amorphous SiO2 film surface with an areal OH density of 4.1/nm², reaction Ru(tmm)(CO)3 → Ru(tmm)(CO)2* + CO (Ru(tmm)(CO)3 = tricarbonyl(trimethylenemethane)ruthenium), slab cell with a surface area of 1.45 nm² by r2SCAN+rVV10 (remark: one patch of a glass that a learned potential made; the saddle may be that of another motion; the slab has a lower form) -> dTS(Ru–O) of the bond formed in the reaction 3.19 Å, Ru–C separation at the saddle point for the bond that breaks 3.33 Å, lower limit of the transition-state imaginary frequency 54 1/cm